DFT results

We ran PBEsol (partly with r²SCAN force constants) + T-matrix and Boltzmann transport on zinc replacing carbon (ZnC) in 3C-silicon carbide (F4̄3m) (charge state +4, off-site Zn (interstitial–vacancy-like), free-carrier scattering neglected, defect concentration 1×10²⁰ cm⁻³) (remark: the same calculation in r2SCAN missed its lab check on dopants that give free carriers; the defect's scattering is probably a little low; may not be converged in the phonon mesh; from a small supercell, whose images affect the defect strongly) and found that its lattice thermal conductivity at 300 K (free paths limited by boundaries to 20 nm) is 25.9 W/(m K), its lattice thermal conductivity at 300 K (free paths limited by boundaries to 100 nm) is 48.8 W/(m K) and its lattice thermal conductivity at 300 K (free paths limited by boundaries to 1000 nm) is 70.7 W/(m K).